* α-bismuth, -1% equibiaxial strain in (10-10): DFT (r2SCAN) near-Fermi-level density of states (DOS, window half-width ≈ 0.2 eV) 0.071 states/eV per atom, strain-induced change in total energy 1.087 meV/atom, direction-averaged in-plane stress σ<sub>ip</sub> (positive for tension) -0.487 GPa
* tetragonal Pt<sub>8</sub>Al (I4/mmm): DFT (LDA) near-Fermi-level density of states (DOS, window half-width ≈ 0.2 eV) 0.877 states/eV per atom
* Hf3Nb3Ir2 (Pmm2): r2SCAN-L near-Fermi-level density of states (DOS, window half-width ≈ 0.2 eV) 0.869 states/eV per atom
* hexagonal Y<sub>3</sub>CuAg<sub>2</sub>Sn<sub>3</sub> (P-62m), lattice parameters set to Y<sub>3</sub>CuAg<sub>2</sub>Al<sub>3</sub> values: DFT (r2SCAN) near-Fermi-level density of states (DOS, window half-width ≈ 0.2 eV) 0.517 states/eV per atom
* rhombohedral MgSc<sub>4</sub>Ag<sub>2</sub>Zn (R-3m): PBEsol+SOC near-Fermi-level density of states (DOS, window half-width ≈ 0.2 eV) 1.077 states/eV per atom
* Heusler MnCo2Si (Fm-3m), +2.4% biaxial strain in the (001) plane: TM near-Fermi-level density of states (DOS, window half-width ≈ 0.2 eV) 0.321 states/eV per atom, mean Fermi velocity ⟨v<sub>F</sub>⟩ 4.893 10⁵ m/s, spin polarization near the Fermi level 99.97 %, maximum atom-resolved spin moment 2.991 μ_B, strain-induced change in total energy 13.31 meV/atom, direction-averaged in-plane stress σ<sub>ip</sub> (positive for tension) 8.082 GPa [experimental value: unstrained MnCo2Si (Heusler, Fm-3m): ordered moment 3.57 μB (for Mn)]
* ScTi4Ga5 (P4/mmm): MS0 near-Fermi-level density of states (DOS, window half-width ≈ 0.2 eV) 0.591 states/eV per atom, spin polarization near the Fermi level 8.18 %, maximum atom-resolved spin moment 0.438 μ_B
* monoclinic Fe<sub>3</sub>CoPd<sub>2</sub> (C2/m): AM05+SOC near-Fermi-level density of states (DOS, window half-width ≈ 0.2 eV) 0.834 states/eV per atom, maximum atom-resolved spin moment 2.788 μ_B, largest magnitude of the atomic orbital moment μ<sub>L</sub> 0.078 μ_B
* 2H-NbS2 (P63/mmc), +1.5% uniaxial strain along [1-100]: MS1 near-Fermi-level density of states (DOS, window half-width ≈ 0.2 eV) 0.898 states/eV per atom
* orthorhombic MgLa<sub>2</sub>Co<sub>2</sub> (Cmmm), -1.2% axial strain in the [001] direction: BEEF-vdW near-Fermi-level density of states (DOS, window half-width ≈ 0.2 eV) 1.158 states/eV per atom, spin polarization near the Fermi level -34.80 %, maximum atom-resolved spin moment 0.921 μ_B
* rhombohedral Nb<sub>2</sub>IrGa<sub>3</sub> (R-3m): hybrid DFT (HSE06) near-Fermi-level density of states (DOS, window half-width ≈ 0.2 eV) 0.450 states/eV per atom
* hexagonal nickel carbide (Ni<sub>3</sub>C) (P6<sub>3</sub>22): DFT-PBEsol near-Fermi-level density of states (DOS, window half-width ≈ 0.2 eV) 0.646 states/eV per atom, arithmetic mean of the Voigt and Reuss shear moduli 84.20 GPa, isotropic Young's modulus in the Voigt–Reuss–Hill (VRH) scheme 226.3 GPa, elastic modulus C<sub>11</sub> 341.1 GPa, elastic modulus C<sub>12</sub> 195.1 GPa, elastic modulus C<sub>13</sub> 192.9 GPa
* cubic Al<sub>4</sub>As<sub>3</sub>N (Pm-3m), lattice parameters set to Ga<sub>4</sub>As<sub>3</sub>N values: DFT-PBEsol (remark: doubtful) near-Fermi-level density of states (DOS, window half-width ≈ 0.2 eV) 0.461 states/eV per atom
* YC (F-43m): hybrid DFT (HSE06) near-Fermi-level density of states (DOS, window half-width ≈ 0.2 eV) 0.860 states/eV per atom, mean Fermi velocity ⟨v<sub>F</sub>⟩ 4.220 10⁵ m/s, relative total energy (Cmcm phase taken as zero) 616.6 meV/atom
* tetragonal Ba<sub>2</sub>NiPtRu<sub>2</sub>Ge<sub>4</sub> (P-4m2): DFT (r2SCAN) near-Fermi-level density of states (DOS, window half-width ≈ 0.2 eV) 0.311 states/eV per atom
* orthorhombic PdAuIn (Imma), lattice parameters set to NiAuIn values: DFT (r2SCAN) (remark: doubtful) near-Fermi-level density of states (DOS, window half-width ≈ 0.2 eV) 0.315 states/eV per atom
* Cs2Zn2SbP (P-6m2), on the lattice of Cs2Zn2AsP: AM05 near-Fermi-level density of states (DOS, window half-width ≈ 0.2 eV) 0.093 states/eV per atom
* orthorhombic TiRhPtCu (Pmmm): SG4 near-Fermi-level density of states (DOS, window half-width ≈ 0.2 eV) 0.215 states/eV per atom, mean Fermi velocity ⟨v<sub>F</sub>⟩ 4.012 10⁵ m/s, arithmetic mean of the Voigt and Reuss shear moduli 108.8 GPa, isotropic Young's modulus in the Voigt–Reuss–Hill (VRH) scheme 282.2 GPa, Poisson's ratio (Voigt–Reuss–Hill average) 0.297, polycrystalline longitudinal sound velocity 5.489 km s⁻¹
* Hf3Zr3VBi2 (P-62m): AM05 near-Fermi-level density of states (DOS, window half-width ≈ 0.2 eV) 0.839 states/eV per atom
* rhombohedral Nb<sub>2</sub>RuCo<sub>3</sub> (R-3m): SCAN near-Fermi-level density of states (DOS, window half-width ≈ 0.2 eV) 1.419 states/eV per atom
* CoPd (Pmma), +1.5% biaxial strain in the (001) plane: PBEsol+SOC near-Fermi-level density of states (DOS, window half-width ≈ 0.2 eV) 1.162 states/eV per atom, maximum atom-resolved spin moment 1.910 μ_B, largest magnitude of the atomic orbital moment μ<sub>L</sub> 0.093 μ_B [experimental value: unstrained CoPd (phase not stated): ordered moment 2 μB (for Co, neutron diffraction)]
* monoclinic Ir<sub>3</sub>Se<sub>2</sub>Te<sub>4</sub> (C2/m), -0.75% axial strain in the [100] direction: DFT-PBEsol near-Fermi-level density of states (DOS, window half-width ≈ 0.2 eV) 0.174 states/eV per atom, strain-induced change in total energy 0.675 meV/atom, applied uniaxial stress (σ > 0 for tension) -1.290 GPa
* Hf3Rh2CoAl3 (P-62m): DFT-PBEsol near-Fermi-level density of states (DOS, window half-width ≈ 0.2 eV) 0.697 states/eV per atom
* SmRhP (I41md), on the lattice of LaRhP: DFT-PBEsol near-Fermi-level density of states (DOS, window half-width ≈ 0.2 eV) 3.517 states/eV per atom, spin polarization near the Fermi level 83.18 %, maximum atom-resolved spin moment 5.476 μ_B